DFT results

* InGaZnO4 in the amorphous phase, O atom (bonded to 1 In and 2 Zn; 2.97 Å from the defect) at an O vacancy holding one H (charge -1; as H on metal; the missing O was bonded to 1 In, 1 Ga and 1 Zn; nearest metals In at 1.6 Å, Ga at 1.7 Å, Zn at 2.5 Å, Zn at 2.7 Å and Ga at 3.7 Å): LAK on r2SCAN geometries (remark: such values missed their lab check; a learned potential made the glass; metals trap two of the electrons, and in HSE06 such forms are almost never as stable as charge +1; the sign means little, as η is near 1) ¹⁷O quadrupole coupling constant (C_Q) 4.47 MHz
* amorphous In-Ga-Zn-O (In:Ga:Zn = 1:3:2), O atom (bonded to 2 Ga and 1 Zn; 2.64 Å from the defect) at an O vacancy holding one H (charge -1; as H on metal; the missing O was bonded to 3 Ga; nearest metals Ga at 1.4 Å, In at 2.1 Å, Zn at 2.4 Å, Ga at 3.3 Å and Ga at 3.4 Å): LAK on r2SCAN geometries (remark: such values missed their lab check; a learned potential made the glass; metals trap two of the electrons, and in HSE06 such forms are almost never as stable as charge +1) ¹⁷O quadrupole coupling constant (C_Q) 4.38 MHz
* amorphous In-Ga-Zn oxide (In:Ga:Zn = 2:1:1), O atom (bonded to 2 Ga and 2 Zn; 2.62 Å from the defect) at an O vacancy holding one H (charge +1; as H on metal; the missing O was bonded to 2 Ga and 1 Zn; nearest metals Ga at 1.9 Å, Zn at 1.9 Å, Ga at 2.4 Å, Ga at 2.4 Å and Ga at 3.4 Å): r2SCAN (remark: such values missed their lab check; a learned potential made the glass; the sign means little, as η is near 1) ¹⁷O quadrupole coupling constant (C_Q) 2.56 MHz, quadrupolar asymmetry 0.94
* amorphous oxide of Ga and Zn in the atomic ratio 1:5, O atom (bonded to 4 Zn; 3.13 Å from the defect) at an O vacancy (charge +2; the missing O was bonded to 4 Zn; nearest metals Zn at 1.9 Å, Zn at 2.4 Å, Zn at 2.7 Å, Zn at 2.8 Å and Ga at 3.1 Å): LAK on r2SCAN geometries (remark: such values missed their lab check; a learned potential made the glass; includes a lasting rearrangement of the glass) ¹⁷O quadrupole coupling constant (C_Q) -2.23 MHz